Calculated properties

orthorhombic ScAl3N4 (scandium aluminum nitride) (Amm2, #38) by hybrid DFT (HSE06) => calculated largest Eg near the Fermi energy 4.149 eV, calculated E_gap (HOMO-LUMO) 4.149 eV
trigonal PTe2Y3(10-10) surface (P-3m1, #164), 3.6 Å film by DFT (r2SCAN) => work function 4.07 eV
K2Mg2AsSb (P4mm) by HLE17 => me* 0.23 m₀
hexagonal NaBeP (sodium beryllium phosphide) (P-6m2, #187), (11-20) face, 14.6 Å film by hybrid DFT (HSE06) => surface energy γ 0.97 J/m²
Ni5Cu (P4/mmm), (110) surface, 3.5 Å film by r2SCAN+rVV10 => net magnetization 0.61 μB per atom
WPtNi (I4mm) by DFT (PBEsol) => average volume per atom 13.6 Å^3/atom
Zr5C4N (Immm) by DFT (LDA) => density of states within about 0.2 eV of the Fermi energy 0.179 states/eV per atom
rhombohedral intermetallic Mn5Al8 (R3m, #160) by HLE17 => density of states within about 0.4 eV of the Fermi energy 0.512 states/eV per atom, spin polarisation near the Fermi level -34.63 %, largest atomic spin magnetic moment 3.075 μB